Computed values

At the rev-vdW-DF2 level, the band of the up-and-down vibration of H bonded to three Ru (mixed with the in-plane vibration of H bonded to three Ru; 3 modes per cell) at the reacting site after the step SiH3* → SiH2* + H* (earlier: SiH4 dissociates at its bond to H) on adsorbate-free Ru(0001) (in-plane cell area of 1.0 nm²) (remark: not checked against measurements; other bonds also changed, which the equation doesn't show; the product may have lower forms) shows an IR band intensity per simulation cell (electric field along the surface normal) of 0.0 km/mol.
At the r²SCAN level, N replacing O (NO) in anatase TiO2 (No. 141) (total magnetization (μB): 0 for q = +1, 1 for q = 0, metastable minimum for q = +1) (remark: one charge is never the lowest (negative U); a lower electronic state was found; the host itself traps this carrier about as well; this method missed its lab check) shows an ε(+/0) − Ev of 0.04 eV and an Ec − ε(+/0) of 2.49 eV.
At the PBE0-D3(BJ)/SMD//B3LYP-D4 level, Si–O bond cleavage in water of the SiON model cluster Si(NH2)2(OH)–OSiH3 by OH⁻ accompanied by N(CH3)4⁺ (3 additional explicit water molecules, 1 M preassociated etchant, associative pathway) (remark: this method missed its lab check) shows a relative Gibbs energy of the pre-reactive complex (25 °C, separated reactants as zero) of -8.4 kJ/mol, a G_rel of the 1st TS (forming Si–O bond, 25 °C, zero at separated reactants) of 46.7 kJ/mol, a Gibbs free energy change for forming the intermediate adduct from the separated reactants at 25 °C of 13.1 kJ/mol, a G(TS2) − G(separated reactants) for the Si–O bond-breaking step at 25 °C of 36.5 kJ/mol and a Gibbs energy ΔG of the post-reactive complex relative to the reactants at infinite separation (25 °C) of -12.2 kJ/mol.
At the RPBE//r²SCAN+rVV10 level, the reaction GaCl(g) + NH2* → NH(GaHCl)* (insertion in a surface bond) at a surface Al atom on H-terminated AlN(0001) apart from the reaction site (3/4 ML H, with an H-terminated Al neighbour, 1.00 nm² supercell) (remark: not checked against measurements; a lower path may exist; other bonds change too; the surface rearranged as it relaxed) shows a reverse activation barrier Ea(rev) of 1.82 eV.
At the ωB97X-V level, the product complex of the gas-phase reaction MoO2(acac)2 + Si(NH2)3 → MoO(acac)2 + Si(O)(NH2)3 (doublet; second reactant: a molecular model of a K centre, which is a threefold Si with an unpaired electron; surface modeled: silicon nitride; acac: acetylacetonate) shows a Hirshfeld group charge Q of the atoms originating from the first reactant of -0.11 e and an integrated spin density on the atoms of reactant 1 of 0.98.
According to rev-vdW-DF2//r²SCAN+rVV10, the reaction O-H* + Sn(dmamp)2 → O-Sn(dmamp)* + Hdmamp (first ligand exchange; dmamp = 1-dimethylamino-2-methyl-2-propoxo) on hydroxylated rutile SnO2(110), with 4.7 terminal OH and 4.7 bridging OH per nm² (1.29 nm² cell) (remark: not checked against measurements; sensitive to the slab's thickness) has an E_ads before reaction (negative = bound) of -1.67 eV, an E_rxn (separated products vs. separated reactants) of -0.71 eV, a reaction energy ΔE, separated reactants → separated products, at the most favorable site found of -0.84 eV, a reaction energy from separated reactants to adsorbed products, before desorption of -1.22 eV and an energy needed to release the adsorbed product into the gas phase of 0.51 eV.
According to r²SCAN, a Si dangling bond (backed by three O) with As in place of the Si near the interface of SiO2 on Si0.75Ge0.25(001) strained to Si (3.6 Å into the a-SiO2 from interface 2) (remark: one site in one model; shallow levels aren't counted) has a stable charge state across the Si0.75Ge0.25 band gap of 0.00 e.
At the LDA level, rock salt AlN with B on 8.33% of the cation sites and La on 8.33% of the cation sites (stress-free, one quasi-random Al40B4La4N48 cell) (remark: the same calculation in HSE06 missed its lab check) shows a calculated Eg (counting any defect levels) of 2.81 eV.
According to rev-vdW-DF2, monolayer AlTe isostructural with GaSe, on a monolayer of polar In2S3 isostructural with α-In2Se3 (1×1 on 1×1, lattice matched by straining the polar layer, dipole pointing to the GaSe-type AlTe on the 4-coordinated-metal side) (remark: not checked against measurements) has a vacuum-aligned VBM (upper-side vacuum) of -5.445 eV and an E_CBM w.r.t. the vacuum above the top surface of -4.661 eV.
According to rev-vdW-DF2, SiH2CH3 on Si-terminated tetragonal WSi2(112) in the presence of preadsorbed chlorine (8.0 × 10¹⁴ atoms/cm²) (in-plane cell area 1.24 nm²) (remark: this method missed its lab check on clean surfaces; the surface itself rearranges; the layer rearranges into a higher form than its reference, and a lower one may exist; the layer has a lower arrangement that the search missed; may include a further rebuilding of the surface) has a formation energy relative to CH4(g), SiH4(g) and H2(g) of 0.05 eV.
According to optB88-vdW//rev-vdW-DF2, MoH2Cp2 adsorbed on Si-terminated tetragonal MoSi2(112) precovered with 4.8 CH3 per nm² (in-plane cell area 1.65 nm²) (remark: the same calculation in rev-vdW-DF2 missed its lab check on clean surfaces) has an E_ads (negative if bound) of -0.62 eV.
At the RPBE level, diffusion of the pair of substitutional Ta and a vacancy on Si sites along the Σ11 (113)[1-10] symmetric tilt grain boundary in fluorite NiSi2 (remark: not checked against measurements) shows a barrier height for diffusive migration along [1-10] of 2.12 eV, a barrier height for diffusive migration along [33-2] of 3.04 eV, an excess migration barrier over bulk for the easiest direction of 0.60 eV and a migration barrier in the easiest direction minus the bulk's, plus the segregation energy of -0.84 eV.
At the rev-vdW-DF2//r²SCAN+rVV10 level, the reaction NH3(g) + CH3* → NH2* + CH4(g) (exchange with a surface group; the molecule's H atom bonds to the surface group's C atom, and the rest of the molecule stays on the surface) at a surface Ga atom on strained H/GaN(0001) (ε∥ = +3.0%, H-covered away from the active site) (3/4 ML H, with an H-terminated Ga neighbour, 1.11 nm² supercell) (remark: not checked against measurements) shows an activation energy from the adsorbed state of 1.45 eV, a ΔETS with reactants at infinite separation as reference of -0.25 eV and a barrier for the back reaction of the adsorbed products of 0.29 eV.
At the r²SCAN on HSE06 geometries level, Zr replacing Si adjacent to the Na interstitial (Zr(Si)–Na(i)) in α-quartz SiO2 (No. 154) (q = 0, S = 1/2, approximately C1 symmetry) (remark: this charge is never the stable one) shows a total spin-up minus spin-down population of the Na atoms of 0.01 electrons, a total spin-up minus spin-down population of the O atoms of 0.31 electrons, a total spin-up minus spin-down population of the Si atoms of 0.03 electrons and a total spin-up minus spin-down population of the Zr atoms of 0.65 electrons.
At the r²SCAN+rVV10 level, Mn adatom on freestanding pristine 1H-WSe2 monolayer, biaxially stretched by 2% (initial adsorption site, periodic layer of 81 atoms per supercell) (remark: the spin state depends on the k-mesh) shows a HOMO energy relative to the vacuum level on the atom's side of -3.96 eV and an ε_LUMO relative to E_vac on the atom's side of -3.86 eV.
At the r²SCAN+rVV10 on rescaled r²SCAN geometries level, one N atom captured by the C monovacancy in V2AlC (No. 194) (N uptake from NH3 with H2 evolution, at a site bordered by 6 V, counting the cost of creating the vacancy by moving one C to its elemental phase) (remark: not checked against measurements) shows a solution energy without ZPE correction of -0.37 eV and an energy of solution corrected for zero-point vibrations using r2SCAN frequencies of -0.78 eV.
At the LAK on r²SCAN geometries level, an O atom (bonded to 1 Ga and 2 Zn; 2.75 Å from the defect) at interstitial H (charge -1; as H on metal; nearest metals Zn at 1.7 Å, Zn at 1.8 Å, Zn at 2.7 Å, Zn at 3.0 Å and Zn at 3.3 Å) in non-crystalline Ga-Zn oxide of metal composition Ga:Zn = 1:2 (remark: such values missed their lab check; a learned potential made the glass; usually not the lowest form at this charge; includes a lasting rearrangement of the glass) shows a ¹⁷O quadrupolar coupling constant C_Q of 4.18 MHz.
At the r²SCAN level, an O atom (of a hydroxyl; neighbours Ga at 1.83 Å (which has 4 O), Ga at 2.03 Å (6 O); H at 0.978 Å; 0.98 Å from the defect) at interstitial H (charge -1; as a hydroxyl; nearest metals Ga at 2.3 Å, Ga at 2.5 Å, Ga at 2.7 Å, Ga at 2.8 Å and Ga at 3.0 Å) in non-crystalline Ga2O3 (remark: such values missed their lab check; a learned potential made the glass; metals trap two of the electrons; includes a lasting rearrangement of the glass) shows a ¹⁷O quadrupolar coupling constant C_Q of 7.48 MHz and an asymmetry ηQ of the quadrupole coupling tensor of 0.59.
According to r²SCAN, an O atom (bonded to 3 In and 1 Zn; 2.79 Å from the defect) at an O vacancy (charge +2; the missing O was bonded to 2 In and 2 Zn; nearest metals Zn at 2.0 Å, In at 2.2 Å, Zn at 2.3 Å, In at 2.4 Å and In at 3.6 Å) in non-crystalline In-Zn oxide of metal composition In:Zn = 2:1 (remark: such values missed their lab check; a learned potential made the glass; includes a lasting rearrangement of the glass) has a ¹⁷O quadrupolar coupling constant C_Q of 1.43 MHz and an asymmetry ηQ of the quadrupole coupling tensor of 0.37.
At the ωB97X-D3(BJ) level, the gas-phase reaction Al(CH3CH(CH3)O)(CH3)2 + Si(OH)2(OSiH3)2 → Al(OSi(OH)(OSiH3)2)(CH3CH(CH3)O)(CH3) + CH4 (second reactant: a molecular model of a geminal silanol; surface modeled: silica) (remark: the new group bends back onto the metal, which a surface may not allow) shows a first-product Mayer bond order for the newly created Al–O bond of 0.85.
According to harmonic transition-state theory on optB88-vdW//rev-vdW-DF2, the reaction ScCp2Cl* → ScCpCl* + (Cp)* on Al/Sc-terminated Al3Sc(111) precovered with 10.3 Sc per nm² (in-plane cell area 2.03 nm²) (remark: the same calculation in rev-vdW-DF2 missed its lab check on clean surfaces' barriers; the program warned about an electronic state; DFT didn't follow the whole path; may be too fast, as any rise to the separated fragments isn't counted) has a log10 of the reactive uptake coefficient per gas-surface collision at T = 300 °C of 0.0.
According to RPBE on rescaled r²SCAN geometries, a substrate-free layer, 5.1 nm thick, parallel to the (0001) plane of Ti (No. 194) (number of atomic layers N = 22) (remark: this method missed its lab check on elements' work functions) has a workfunction ϕ of 3.98 eV.
At the PW6B95-D3(BJ)//ωB97X-D3(BJ) level, the gas-phase ligand exchange via proton transfer AlH(CH3)2 + CH3C(O)OH → Al(CH3C(O)O)(CH3)2 + H2 (remark: the same calculation in ωB97M-V missed its lab check on activation energies) shows an activation enthalpy ΔH‡ at 298 K for the singlet pathway from isolated reactants of -115.5 kJ/mol.
At the rev-vdW-DF2 level, the band of the antisymmetric stretch of H bonded to Mo and Si (mixed with the symmetric stretch of H bonded to Mo and Si; the lower in wavenumber of 2 such; one mode per cell) at the reacting site before the step SiH2Cl* → SiH2* + Cl* (earlier: SiH2Cl2 dissociates at its bond to Cl) on adsorbate-free Mo(110) (in-plane cell area of 1.1 nm²) (remark: such values missed their lab check in r2SCAN+rVV10) shows an ω_harm of 1008 cm⁻¹.
At the HSE06 ΔSCF on r²SCAN+rVV10 geometries level, a Cl atom (in Cl2Ti; bonded to Ti, and to Zn of the surface) of the adsorbed product of the step TiCl3* → TiCl2* + Cl* (earlier: TiCl4 dissociates at its bond to Cl) on bare wurtzite ZnO(10-10) surface (surface concentration Γ = 0.75 nm⁻²) (remark: not checked against measurements; the product may have lower forms) shows a Cl 2p3/2 binding energy minus that of Cl bonded to Ti in gaseous TiCl4 of -2.21 eV.
According to LAK on r²SCAN geometries, an O atom (bonded to 2 In and 1 Ga; 3.12 Å from the defect) at an O vacancy (charge +2; the missing O was bonded to 1 In and 2 Ga; nearest metals Ga at 2.1 Å, In at 2.3 Å, Ga at 2.4 Å, Ga at 3.0 Å and In at 3.5 Å) in non-crystalline In-Ga oxide of metal composition In:Ga = 1:1 (remark: such values missed their lab check; a learned potential made the glass) has a ¹⁷O quadrupolar coupling constant C_Q of 5.40 MHz.
At the ωB97M-V//ωB97X-D3(BJ) level, the gas-phase oxidative addition Ir(MeC(NMe)2)(CO) + CH3CH2I → Ir(MeC(NMe)2)(C2H5)I(CO) (Me-amd: N,N'-dimethylacetamidinate) shows an Eckart tunnelling correction κ for the highest-energy TS at 100 °C of 1, an Eckart tunnelling correction κ for the highest-energy TS at 200 °C of 1, an Eckart tunnelling correction κ for the highest-energy TS at 300 °C of 1 and an Eckart tunnelling correction κ for the highest-energy TS at 400 °C of 1.
According to binary-encounter-Bethe (BEB) theory on G0W0 levels//ωB97X-D3(BJ), gaseous RuMe4 (name: tetramethylruthenium) (remark: not checked against measurements) has a peak total electron-impact ionisation cross-section of 21.1 Å² and an electron energy at which the ionization cross section peaks of 70 eV.
At the r²SCAN+rVV10 level, the reaction O-H* + O-GaMe2* → (O)2GaMe* + CH4 (later ligand exchange; following O-H* + GaMe3 → O-GaMe2* + CH4; the grafted Ga is bonded to two O of the surface) on hydroxylated HfO2(001) of the monoclinic phase, with 7.6 bridging OH groups per nm² (in-plane supercell area of 1.06 nm²) (remark: may be largely strain) shows a new Ga-O bond length in the product of 1.95 Å.
According to ωB97M-V/SMD//B3LYP-D4, oxidation of the Ge-H bond of GeH(SiH3)2-H (SiGe cluster model) by H2O2(aq) with HF(aq) (3 extra waters included explicitly, relative to the preassociated etchant at 1 M, single-step oxidation path) (remark: this method missed its lab check; probably too high, as this functional overestimates saddles with a long O-O bond) has a ΔGTS relative to separated reactants, Ge-O formation, H-O formation, Ge-H scission, O-O scission and H transfer, 25 °C of 148.4 kJ/mol.
According to rev-vdW-DF2, the transition state for diffusion of H into the stepped Rh(211) surface (the most weakly bound atom of an adsorbed layer of 9.9 H atoms/nm² (7 per cell), with the others left on the surface, between its most stable site up to 2.15 Å deep and that 2.15 to 4.3 Å deep) has a H height above the topmost atoms of the clean surface of -2.49 Å, a closest hydrogen–rhodium contact distance of 1.68 Å, a distance d_H–H to the nearest neighbouring H of the overlayer of 4.00 Å and a Bader effective charge of H of -0.10 e.
According to binary-encounter-Bethe (BEB) theory on Hartree-Fock orbitals with an ωB97M-V threshold, gaseous NiH(dmamp) (name: (1-dimethylamino-2-methyl-2-propoxo)hydridonickel) (remark: not checked against measurements; its ionization threshold is unsure) has an electron-impact total ionization cross section (TICS) at 10 eV of 0.151 Å², an electron-impact total ionization cross section (TICS) at 12 eV of 0.642 Å², an electron-impact total ionization cross section (TICS) at 15 eV of 2.13 Å², an electron-impact total ionization cross section (TICS) at 20 eV of 6.13 Å², an electron-impact total ionization cross section (TICS) at 30 eV of 12.6 Å² and an electron-impact total ionization cross section (TICS) at 50 eV of 18.8 Å².